| crystal | space group | system | theory | remark | surface energy [J/m^2] | observed |
|---|---|---|---|---|---|---|
| rhombohedral Hg₂STe(112̄0) surface | R3m | 8.8 Å film | PBEsol | - | 0.11 | - |
| δ-H₄NBr(110) surface | - | 8.4 Å film | TPSS | doubtful: it includes the strain energy of another functional's geometry | 0.13 | - |
| orthorhombic FeAs₂(010) surface | Pnnm | 18.0 Å film | PBE | doubtful | 1.28 | - |
| monoclinic IrRh₅(100) surface | C2/m | 13.3 Å film | RPBE | doubtful: it includes the strain energy of another functional's geometry | 1.94 | - |
| α-cristobalite SiO2 | P43212 | (001) surface, 8.8 Å film | r²SCAN | doubtful: it includes the strain energy of another functional's geometry | 2.21 | SiO2 (amorphous): mean surface energy = 0.259 J/m² (296 K, surface enthalpy, dried precipitated silica gel, heat of solution calorimetry) |
| L12 VPt₃(111) surface | - | 13.6 Å film | PET-OMat-S (machine-learned potential) | - | 1.56 | - |
| monoclinic AlNO₄(100) surface | P2₁ | 3.9 Å film | PBEsol | - | 0.24 | - |
| tetragonal InGa₂As₃(100) surface | I4̄m2 | 8.3 Å film | r²SCAN | - | 0.64 | - |
| trigonal CuInTe₂(112̄0) surface | P3m1 | 8.8 Å film | PBE | - | 0.21 | - |
| tetragonal TiVO₄(100) surface | P4̄2₁m | 4.6 Å film | r²SCAN | doubtful: it includes the strain energy of another functional's geometry | 0.92 | - |
| Pd2Pt4Ge3 | Amm2 | (010) surface, 17.4 Å film | PBE | doubtful: it includes the strain energy of another functional's geometry | 1.18 | - |
| Al2NP | P3m1 | (11-20) surface, 3.5 Å film | MACE-MPA-0 (machine-learned potential) | - | 0.62 | - |
| tetragonal RuNiSi₄(101) surface | P4/mmm | 9.5 Å film | r2SCAN+rVV10 | - | 1.53 | - |
| tetragonal LiAgCl₂(110) surface | P4/mmm | 13.3 Å film | MS2 | doubtful: it includes the strain energy of another functional's geometry | 0.10 | - |
| SrCl2 | Pnnm | (010) surface, 13.3 Å film | PBEsol | - | 0.26 | - |
| wolframite-type ScTaO₄(001) surface | - | 10.3 Å film | RPBE | doubtful: it includes the strain energy of another functional's geometry | 1.10 | - |